Calculated properties

compound & symmetry & system & method & result \\
\hline
intermetallic Hf$_{2}$Pd$_{3}$Ag & P4mm, no. 99 & - & LDA & near-Fermi-level density of states (DOS, window half-width ≈ 0.2 eV) 0.342 states/eV per atom \\
Nb & Im-3m & - & HSE06 & near-Fermi-level density of states (DOS, window half-width ≈ 0.2 eV) 1.244 states/eV per atom; average band velocity magnitude at E$_{F}$ 6.750 10⁵ m/s \\
thorium nitride & Fm$\bar{3}$m, no. 225 & in the ScN lattice & PBEsol & near-Fermi-level density of states (DOS, window half-width ≈ 0.2 eV) 0.364 states/eV per atom; average band velocity magnitude at E$_{F}$ 9.873 10⁵ m/s \\
intermetallic Ba$_{2}$Au & P$\bar{3}$m1, no. 164 & - & PBEsol & near-Fermi-level density of states (DOS, window half-width ≈ 0.2 eV) 0.776 states/eV per atom; average band velocity magnitude at E$_{F}$ 4.421 10⁵ m/s; G$_{Hill}$ 6.19 GPa; VRH Young's modulus 16.06 GPa; stiffness matrix element C11 28.15 GPa; stiffness matrix element C12 9.69 GPa \\